Simulation summary

rhombohedral Bi2ScSr (R-3m) by r2SCAN+rVV10 -> states at Fermi level with spin-orbit coupling 0.50 per eV per atom
orthorhombic SbPSe3 (Pnma) by r2SCAN+rVV10 -> distance to the next valence band 0.05 eV
trigonal CrAlAsO6 (P-31c) by r2SCAN+U -> formation energy -2.11 eV/atom
PaSiO4 (I41/amd) by r2SCAN -> magnetic moment 0.00 μB/atom